Calculations on Fe6AlGe (#123) with DFT-r2SCAN yield a density of states within about 0.4 eV of the Fermi level of 0.459 states/eV per atom, a spin polarisation near the Fermi level of -11.16 % and a largest spin moment on one atom of 2.644 μB. Calculations on the point defect Fe_Ni (next to 4 Cu and 8 Ni) in Ni3Cu (#12) (on 1 of 27 sublattice sites) with DFT-PBEsol yield a density of states within about 0.4 eV of the Fermi level of 1.254 states/eV per atom, a spin polarisation near the Fermi level of -52.12 %, a net spin moment of the cell of 16.27 μB and a largest spin moment on one atom of 2.842 μB. Calculations on Ir3Te8 (R-3) with vdW-DF2 yield a density of states within about 0.4 eV of the Fermi level of 0.340 states/eV per atom. Calculations on the point defect Va_V[0] in VPd2Zn (#123) (cell size N_atoms = 32) with DFT-HSE06 yield a density of states within about 0.4 eV of the Fermi level of 0.477 states/eV per atom. With DFT-PBEsol, we obtain for Ti3CuGa3 (#12) a density of states within about 0.4 eV of the Fermi level of 0.723 states/eV per atom. Calculations on VTa2Si2 (P4/mbm) with DFT-r2SCAN yield a density of states within about 0.4 eV of the Fermi level of 0.572 states/eV per atom. Calculations on the point defect Sn_Ti in Ti2In5 (#127) (on 1 of 8 sublattice sites) with DFT-r2SCAN yield a density of states within about 0.4 eV of the Fermi level of 0.583 states/eV per atom. Calculations on the point defect Ni_Cu (site 1 of 4) in PdAu2Cu4Sn5 (#156) (on 1 of 12 sublattice sites) with HSE12s yield a density of states within about 0.4 eV of the Fermi level of 0.331 states/eV per atom. With DFT-r2SCAN, we obtain for the point defect Hf_Pd[0] in HfPd2In (#123) (cell size N_atoms = 32) a density of states within about 0.4 eV of the Fermi level of 0.498 states/eV per atom. Calculations on a neutral Sn-on-Cu antisite in CoCuSn2 (P-6m2) (32-atom cell) with DFT-HSE06 yield a density of states within about 0.4 eV of the Fermi level of 0.457 states/eV per atom. With DFT-PBEsol, we obtain for the point defect Al_Mo[0] in W3Mo3Al2 (#155) (cell size N_atoms = 32) a density of states within about 0.4 eV of the Fermi level of 0.446 states/eV per atom. Calculations on FeTeS (P2/m) with mBEEF yield a density of states within about 0.4 eV of the Fermi level of 0.553 states/eV per atom. Calculations on the point defect Nb_In in body-centered tetragonal indium (on 1 of 32 sublattice sites) with DFT-PBEsol yield a density of states within about 0.4 eV of the Fermi level of 0.467 states/eV per atom. Calculations on the point defect La_Sr in Sr2Pt3NiAl4 (#21) (on 1 of 6 sublattice sites) with BEEF-vdW yield a density of states within about 0.4 eV of the Fermi level of 0.566 states/eV per atom. With OFR2, we obtain for a SrRh2As2(0 0 1) slab (#14) (12.6 Å thin film) a density of states within about 0.4 eV of the Fermi level of 0.407 states/eV per atom. Calculations on Y4AsPSe2 (P2/m) with r2SCAN+SOC yield a density of states within about 0.4 eV of the Fermi level of 0.312 states/eV per atom. With DFT-PBEsol, we obtain for the point defect Y_Ta in rock-salt tantalum carbide (#225) (on 1 of 16 sublattice sites) a density of states within about 0.4 eV of the Fermi level of 0.322 states/eV per atom. Calculations on the point defect Va_Sb[0] in Ni3Sb (#139) (cell size N_atoms = 32) with TASK yield a density of states within about 0.4 eV of the Fermi level of 1.066 states/eV per atom. With r2SCAN-L, we obtain for the point defect Ag_Pd in La2Pd2In (#127) (on 1 of 12 sublattice sites) a density of states within about 0.4 eV of the Fermi level of 0.685 states/eV per atom. Calculations on gold difluoride (#64) with DFT-r2SCAN yield a density of states within about 0.4 eV of the Fermi level of 0.380 states/eV per atom. Calculations on the point defect Sb_Fe in CsCl-type CoFe (on 1 of 16 sublattice sites) with DFT-PBEsol yield a density of states within about 0.4 eV of the Fermi level of 0.940 states/eV per atom, a spin polarisation near the Fermi level of -63.81 %, a net spin moment of the cell of 67.48 μB and a largest spin moment on one atom of 2.745 μB. With MS0, we obtain for the point defect Au_Ag in ZrNi4Ag (#216) (on 1 of 4 sublattice sites) a density of states within about 0.4 eV of the Fermi level of 0.615 states/eV per atom. With DFT-r2SCAN, we obtain for Re substituting for Ni in L12 MnNi3 (Pm-3m) (1 in 24) (remark: doubtful) a density of states within about 0.4 eV of the Fermi level of 0.652 states/eV per atom, a spin polarisation near the Fermi level of -19.28 %, a net spin moment of the cell of 40.29 μB and a largest spin moment on one atom of 3.552 μB. With optB88-vdW, we obtain for the point defect Al_Sn (10-fold site) in Pt2Sn3 (#194) (4.17% Al doping) a density of states within about 0.4 eV of the Fermi level of 0.328 states/eV per atom. Calculations on the point defect Ca_Ba in Ba2PdCuAl6 (#166) (on 1 of 8 sublattice sites) with r2SCAN+D3(BJ)-ATM yield a density of states within about 0.4 eV of the Fermi level of 0.267 states/eV per atom. With DFT-r2SCAN, we obtain for Ni23AsSi8 (#123) a density of states within about 0.4 eV of the Fermi level of 0.569 states/eV per atom. With vdW-DF-C09, we obtain for ZrCu3 (#12) a density of states within about 0.4 eV of the Fermi level of 0.868 states/eV per atom. Calculations on the point defect Va_Sn[0] (site 1 of 2) in MgSn2HgSe4 (#10) (cell size N_atoms = 32) with DFT-PBEsol yield a density of states within about 0.4 eV of the Fermi level of 0.201 states/eV per atom. With DFT-HSE06, we obtain for the point defect W_Ni in Ni3In (#194) (on 1 of 18 sublattice sites) a density of states within about 0.4 eV of the Fermi level of 0.286 states/eV per atom, a spin polarisation near the Fermi level of -2.88 %, a net spin moment of the cell of 11.88 μB and a largest spin moment on one atom of 1.035 μB. Calculations on Sr3Zn3Al (P-1) with TM yield a density of states within about 0.4 eV of the Fermi level of 0.710 states/eV per atom. With r2SCAN+SOC, we obtain for a neutral Au vacancy (next to 1 Au, 1 Cu and 6 Sn) in AuCuInSn3 (P3m1) (36-atom cell) a density of states within about 0.4 eV of the Fermi level of 0.376 states/eV per atom. Calculations on the point defect Va_Ga[0] in Ba3Zn4Ga2 (#12) (cell size N_atoms = 27) with r2SCAN+SOC yield a density of states within about 0.4 eV of the Fermi level of 0.787 states/eV per atom.